Computed values

Compound & Symmetry & Case & Functional & Result \\
\hline
Hf-Mo-Co-Al compound Hf$_{2}$MoCo$_{6}$Al$_{3}$ & P4/mmm, tetragonal & - & PBEsol+DMFT & largest screened d-shell local moment in the paramagnetic phase 0.670 μ_B; max. d-shell μ$_{inst}$ 1.803 μ_B; quasiparticle mass enhancement 1.729 \\
Ba$_{2}$TiNbO$_{6}$ (barium titanium niobium oxide) & P4/mmm, tetragonal & - & MACE-MPA-0 (machine-learned potential) & Hill-averaged shear modulus G$_{H}$ 87.55 GPa; E$_{Hill}$ 221.7 GPa; elastic modulus C$_{11}$ 285.6 GPa; elastic modulus C$_{12}$ 96.83 GPa; elastic modulus C$_{13}$ 98.67 GPa; elastic modulus C$_{33}$ 263.0 GPa \\
LiScRhPt & F-43m & on the lattice of MgScRhPt & OFR2 & near-Fermi-level density of states (DOS, window half-width ≈ 0.2 eV) 0.338 states/eV per atom; Fermi-surface average of v$_{F}$ 7.711 10⁵ m/s \\
ordered In$_{0.5}$Al$_{0.5}$Te & I4/mcm, tetragonal & initial structure: I4/mcm & r2SCAN meta-GGA & formation enthalpy -0.47 eV per atom \\
Fe5Ga2Sn & I4/mmm & - & PBEsol+DMFT & theoretical electronic band gap 0.00 eV \\
C$_{3}$H$_{7}$NO$_{2}$Se & P2$_{1}$2$_{1}$2$_{1}$, orthorhombic & at the lattice parameters of C$_{3}$H$_{7}$NO$_{2}$S & HSE12s & effective mass of electrons 1.73 m_0 \\
Ba$_{2}$SnTe$_{3}$ (barium tin telluride) & C2/c, monoclinic & external pressure of 4.5 GPa & DFT-LDA & theoretical electronic band gap 1.10 eV \\
Zr-Sn compound Zr$_{2}$Sn & I4/mcm, tetragonal & - & r2SCAN meta-GGA & average volume per atom 22.9 Å³/atom \\
Cr-W-Re compound Cr$_{3}$W$_{6}$Re$_{2}$ & C2/m, monoclinic & - & DFT (PBEsol) & average volume per atom 14.4 Å³/atom \\
Bi$_{2}$Pb$_{2}$O$_{7}$ (bismuth lead oxide) & Fd$\bar{3}$m, cubic & - & HSE06 hybrid DFT & formation enthalpy -0.96 eV per atom \\
C$_{6}$H$_{10}$INPbS$_{2}$ & P$\bar{1}$, triclinic & - & rVV10 & average volume per atom 12.4 Å³/atom \\
SrPd4O8 & R-3m & +3% biaxial strain in the (0001) plane & AM05 & theoretical electronic band gap 0.00 eV \\